r2SCAN meta-GGA predicts that neutral interstitial B in tetragonal FeAl$_2$B$_2$ [P4/mbm, No. 127] (pure-element reservoirs, 40-atom supercell) (remark: doubtful: it includes the strain energy of another functional's geometry) has an energy of formation of 1.7 eV.